Calculated properties

HSE06 predicts that H incorporated on the O sublattice (H(O)) in α-aluminum(III) oxide has a H–Al nearest-neighbour bond length for charge +1 of 1.91 Å, a H off-site displacement, q = +1 of 0.11 Å, a H–Al nearest-neighbour bond length for charge -1 of 1.63 Å and a H off-site displacement, q = -1 of 1.78 Å.